Task: estimate the HISS result for the (010) surface of RhAsS [Pmn21] (9.4 Å film).
Answer: calculated VBM–CBM gap 0.00 eV
When bulk RhAsS (phase not stated) is measured, the band gap is 1.2 eV.

Task: estimate the HSE06 hybrid DFT result for hexagonal AlZr5 [No. 189].
Answer: calculated VBM–CBM gap 0.00 eV

Task: estimate the HISS result for tetragonal Sn2In2Ag (100) [No. 107] (13.0 Å film).
Answer: calculated VBM–CBM gap 0.00 eV

Task: estimate the HSE06 hybrid DFT result for Nb2Ni3Al [P63/mmc].
Answer: calculated VBM–CBM gap 0.00 eV

Task: estimate the HSE06 hybrid DFT result for a slab model of the (100) surface of GaAg2BaGe (about 9 Å thick (on the ordered crystal's own axes), with Zn for the outermost Ag).
Answer: calculated VBM–CBM gap 0.00 eV

Task: estimate the HSE06 hybrid DFT result for FeRu3Zn12 [Amm2].
Answer: calculated VBM–CBM gap 0.00 eV

Task: estimate the DFT (PBEsol) result for monoclinic PtPdLu2Si2 [No. 7] (remark: doubtful: it relaxed to a cell whose proportions differ from the given one's by over 8%).
Answer: calculated VBM–CBM gap 0.00 eV

Task: estimate the r2SCAN meta-GGA result for a sheet of HfSSe.
Answer: calculated VBM–CBM gap 1.25 eV

Task: estimate the HSE06 hybrid DFT result for Ti6VFe2Pt3N3 [C2/m].
Answer: calculated VBM–CBM gap 0.00 eV

Task: estimate the HSE06 hybrid DFT result for the (010) surface of Pt3S4Te2 [C2/m] (11.3 Å film).
Answer: calculated VBM–CBM gap 0.00 eV

Q: What does DFT (PBEsol) give for cubic SnAuCu (110) [No. 216] (6.4 Å film)?
A: The calculated VBM–CBM gap is 0.00 eV.

Task: estimate the HSEsol result for rhombohedral Sc2SbS (11-20) [No. 160] (9.3 Å film).
Answer: calculated VBM–CBM gap 0.00 eV

Q: What does DFT (PBEsol) give for orthorhombic GaAl2CuIr4 [No. 42]?
A: The calculated VBM–CBM gap is 0.00 eV.

Q: What does HSE06 hybrid DFT give for hexagonal Al3CuAu2Hf3 (10-10) [No. 189] (5.8 Å film)?
A: The calculated VBM–CBM gap is 0.00 eV.

Task: estimate the vdW-DF2 result for Rb2Hg4ScAlTe8 [P222].
Answer: calculated VBM–CBM gap 0.61 eV

Q: What does optB88-vdW give for rhombohedral MoVTaC2 [No. 160]?
A: The calculated VBM–CBM gap is 0.00 eV.

Task: estimate the DFT (PBEsol) result for tetragonal Mn3Ta2Hf (110) [No. 123] (8.6 Å film).
Answer: calculated VBM–CBM gap 0.00 eV

Q: What does DFT-LDA give for monoclinic Ga2Cs2As2O (110) [No. 12] (7.6 Å film)?
A: The calculated VBM–CBM gap is 1.07 eV.

Task: estimate the HSE06 hybrid DFT result for FeAsSe [P21/c].
Answer: calculated VBM–CBM gap 1.11 eV
As measured, FeAsSe (P21/c) has a band gap of 0.6 eV (arsenopyrite type, ceramic, thermal gap, from data at 600-900 K, resistivity versus temperature).

Q: What does HISS+SOC give for orthorhombic TaZrN3 (100) [No. 62] (11.4 Å film)?
A: The calculated VBM–CBM gap is 1.53 eV.

Q: What does GAM give for trigonal NiPdK2H6 (11-20) [No. 164] (5.6 Å film)?
A: The calculated VBM–CBM gap is 0.36 eV.

Task: estimate the DFT (PBEsol) result for trigonal SrSiV2O8 (10-10) [No. 147] (9.2 Å film).
Answer: calculated VBM–CBM gap 2.72 eV

Q: What does BEEF-vdW give for triclinic Ni4PdMn [No. 2]?
A: The calculated VBM–CBM gap is 0.00 eV.

Q: What does HSE06+D3 give for monoclinic Mo2WSn2S10 [No. 8]?
A: The calculated VBM–CBM gap is 0.80 eV.

Q: What does DFT (PBEsol) give for the (110) face of tetragonal cadmium cyanamide (CdCN2) [No. 122] (6.9 Å film)?
A: The calculated VBM–CBM gap is 2.52 eV.

Q: What does HSEsol give for an atomically thin sheet of monoclinic Pt4HfS2Se8 [No. 8] (2 layers)?
A: The calculated VBM–CBM gap is 1.02 eV.

Task: estimate the DFT (PBEsol) result for a slab model of the (10-10) surface of CuHf6Te2 (about 13 Å thick (on the ordered crystal's own axes)).
Answer: calculated VBM–CBM gap 0.00 eV

Task: estimate the rVV10 result for TiRhCoSn [F-43m] (remark: not the ground state).
Answer: calculated VBM–CBM gap 0.00 eV

Task: estimate the HSE06 hybrid DFT result for the (100) face of tetragonal lithium hexafluoroplatinate(IV) (Li2PtF6) [No. 136] (7.0 Å film).
Answer: calculated VBM–CBM gap 0.36 eV

Task: estimate the HSE06+D3(BJ) result for a slab model of the (11-20) surface of ordered Mg0.5Hg0.5I (about 8 Å thick (on the ordered crystal's own axes), with Br for the outermost I).
Answer: calculated VBM–CBM gap 2.58 eV

Q: What does GAM give for trigonal Au2Pt [No. 164]?
A: The calculated VBM–CBM gap is 0.00 eV.

Task: estimate the MS-PBEl result for the (110) surface of LaYAgCu [F-43m] (12.7 Å film).
Answer: calculated VBM–CBM gap 0.00 eV